When ZrSnPtSe6 (space group Cm) is calculated with r2SCAN+D3(BJ), the mean bond length between the Zr site and its 6 nearest neighbours is 2.696 Å.